ωB97X-D3(BJ) gives the gas-phase ligand-exchange reaction MoH₃Cl + AlH₃ → MoH₄ + AlH₂Cl a r_Mo–H (new bond in product 1) of 1.69 Å, a BO_Mayer(Mo–H) of the new bond in product 1 of 0.98, a first product's Hirshfeld charge on molybdenum of 0.55 e, a length of the newly formed Al–Cl bond in the second product of 2.10 Å, an Al–Cl Mayer bond order in the second product (new bond) of 1.18 and a q_Hirshfeld(Al) in product 2 of 0.52 e.